Formula & Symmetry & System & lab value & Theory & Remark & Result \\
\hline
N3 W1 Y1 & P2$_{1}$/m & holes & - & HSE06 + SOC & - & Seebeck coefficient S at T = 900 K and doping concentration 1e+18 cm⁻³ 761 uV/K; Seebeck coefficient S at T = 900 K and doping concentration 1e+19 cm⁻³ 563 uV/K; Seebeck coefficient S at T = 900 K and doping concentration 1e+20 cm⁻³ 366 uV/K; Seebeck coefficient S at T = 900 K and doping concentration 1e+21 cm⁻³ 174 uV/K \\
ordered Ge$_{0.5}$Si$_{0.5}$S$_{2}$ & I$\bar{4}$ & electrons & - & HSE06 + SOC & - & Seebeck coefficient S at T = 900 K and doping concentration 1e+18 cm⁻³ -664 uV/K; Seebeck coefficient S at T = 900 K and doping concentration 1e+19 cm⁻³ -466 uV/K; Seebeck coefficient S at T = 900 K and doping concentration 1e+20 cm⁻³ -274 uV/K; Seebeck coefficient S at T = 900 K and doping concentration 1e+21 cm⁻³ -121 uV/K \\
As1 Mn1 O4 & P2$_{1}$/c & at T = 600 K & - & r2SCAN+U & - & Λ$_{median}$ of heat-carrying phonons 4.0 nm; thermal-conductivity-weighted median phonon group velocity 2.5 km/s; median relaxation time of heat-carrying phonons 1.6 ps \\
ZrNCl & R-3m & - & - & r2SCAN+rVV10 & - & phonon free energy F$_{ph}$(50 K) 60 meV per atom; phonon free energy F$_{ph}$(100 K) 58 meV per atom; phonon free energy F$_{ph}$(200 K) 48 meV per atom; phonon free energy F$_{ph}$(298 K) 30 meV per atom; phonon free energy F$_{ph}$(600 K) -63 meV per atom; phonon free energy F$_{ph}$(1000 K) -242 meV per atom \\
Sc2 Te3 & C2/m & - & - & HSE06 + SOC & - & intrinsic S at room temperature along the principal axis with the smallest σ 30 uV/K; intrinsic S at T = 600 K along the principal axis with the smallest σ 0 uV/K; intrinsic S at T = 900 K along the principal axis with the smallest σ -9 uV/K \\
Al1 Ba1 Ga1 Te4 & P4/nbm & at T = 300 K & - & r2SCAN+rVV10 & - & frequency at which the normalised accumulated lattice thermal conductivity for 100 nm crystallites reaches 50% 36 cm^-1; frequency at which the normalised accumulated lattice thermal conductivity for 100 nm crystallites reaches 90% 96 cm^-1 \\
Y2ZnS4 & Fd-3m & - & - & r2SCAN + SOC & The undoped crystal's own electrons and holes change the coefficient by 10 μV/K or more up to 10¹⁸ per cm³ at 900 K, and the second set's often at heavier doping and lower temperature too. Those values hang on the gap, and on giving electrons and holes the same relaxation time. r2SCAN usually makes a gap too narrow. HSE06 gives these bands a gap of 1.61 eV & intrinsic electrical conductivity divided by the relaxation time at 600 K 0.00018 ×10¹⁸ per Ω m s; intrinsic electrical conductivity divided by the relaxation time at 900 K 0.010 ×10¹⁸ per Ω m s \\
Cl3 H3 N1 Sc1 & P$\bar{1}$ & - & - & r2SCAN+rVV10 & - & maximum phonon frequency 3506 cm^-1; highest LO phonon frequency at Γ 3506 cm^-1; DOS-weighted average phonon frequency ω$_{av}$ 793 cm^-1; Debye temperature Θ$_{D}$ based on the mean phonon frequency ⟨ω⟩ 1520 K; maximum phonon gap 1710 cm^-1; energy of zero-point lattice vibrations 147.4 meV per atom \\
Ba3 O12 Sr1 Ti4 & I4mm & - & - & DFT-r2SCAN & has imaginary modes & high-frequency dielectric constant ε$_{∞}$ 5.47; refractive index n 2.34; optical anisotropy Δn 0.131; reflectance R (hν < E$_{g}$) 0.161; electronic polarizability 36.3 Å³ per formula unit; highest polar LO phonon frequency 768 cm^-1 \\
Cd1 Na1 Sb1 & Pnma & - & - & r2SCAN+rVV10 and r2SCAN & - & position of the strongest infrared absorption band 126 cm^-1; intensity of the strongest IR band 165 km/mol; combined IR intensity of all vibrational modes 621 km/mol; highest polar LO phonon frequency 170 cm^-1 \\
Ba1 F8 Y2 & C2/m & - & density = 4.97 g/cm³ (monoclinic, single crystal) & DFT-r2SCAN & - & ΔE$_{hull}$ 0.0 meV per atom; energy of cohesion 6.01 eV atom⁻¹; D$_{calc}$ 5.04 g cm⁻³ \\
CoSiF6 & R-3 & - & - & r2SCAN+U & - & maximum phonon frequency 848 cm^-1; highest LO phonon frequency at Γ 846 cm^-1; DOS-weighted average phonon frequency ω$_{av}$ 372 cm^-1; Debye temperature Θ$_{D}$ based on the mean phonon frequency ⟨ω⟩ 714 K; maximum phonon gap 99 cm^-1; energy of zero-point lattice vibrations 69.3 meV per atom \\